First-principles data

PBEsol run on WNb2CN2 (C2) (remark: doubtful) finished: direction-averaged ω_p = 1.858 eV